Simulation summary

[r2SCAN+U] manganese(II) hexafluorotitanate in R3̄: ΔE_f = -3.41 eV atom⁻¹